DFT results

| compound | symmetry | functional | density of states at the Fermi level [per eV per atom] |
|---|---|---|---|
| ZrMoSi | #139 | DFT-r2SCAN | 0.47 |
| Y6GaAl2 | #71 | DFT-r2SCAN | 0.52 |
| Zr4NbNi5Sn5 | R3m | DFT-r2SCAN | 0.28 |
| VPd12Al3 | #123 | DFT-r2SCAN | 0.67 |
| Ca2NiPt3As4 | #115 | DFT-r2SCAN | 0.51 |
| Sc2Ni3IrSi4 | #115 | DFT-r2SCAN | 0.37 |
| TaNb5Mo6 | #71 | DFT-r2SCAN | 0.56 |
| Y6Co2Ag | Immm | DFT-r2SCAN | 1.00 |
| TiP (titanium monophosphide) | #194 | DFT-r2SCAN | 0.39 |
| Sc3NiAu2Zn3 | #189 | DFT-r2SCAN | 0.69 |
| LaIn5Al | #123 | DFT-r2SCAN | 0.44 |
| Zr3Ga | #139 | DFT-r2SCAN | 0.83 |
| Y3Se4 | #12 | r2SCAN+rVV10 | 0.33 |
| Ca2CuAu4Ga3 | #115 | DFT-r2SCAN | 0.41 |
| Y6Ni13Al4 | #229 | DFT-r2SCAN | 0.35 |
| TiPdAu4 | #12 | DFT-r2SCAN | 0.44 |
| Hf4PdAu | #123 | DFT-r2SCAN | 0.63 |
| V5WRu6 | #10 | DFT-r2SCAN | 0.72 |
| RhPt | #12 | DFT-r2SCAN | 1.64 |
| Y3Co2B2N3 | #139 | DFT-r2SCAN | 0.20 |
| Sr2In3Sn | Cm | DFT-r2SCAN | 0.38 |
| Y2Co3 | #64 | DFT-r2SCAN | 0.68 |
| LaTaSn | #129 | DFT-r2SCAN | 0.39 |
| Ti3Pd2Al | #65 | DFT-r2SCAN | 0.75 |
| Ba2MgAu3Ge4 | P-4m2 | DFT-r2SCAN | 0.38 |
| ScPd14Au | #123 | DFT-r2SCAN | 1.26 |
| Sr2Zn4In3Al | #115 | DFT-r2SCAN | 0.37 |
| AgZnAl4 | C2/m | DFT-r2SCAN | 0.33 |
| Pd8Cu2Sb | C2/m | DFT-r2SCAN | 0.49 |
| HoNi2Si2 | #139 | DFT-r2SCAN | 0.60 |
| Sc12Cu6Sn | #204 | DFT-r2SCAN | 0.88 |
| Na3NpZr2S6 | #12 | DFT-r2SCAN | 0.35 |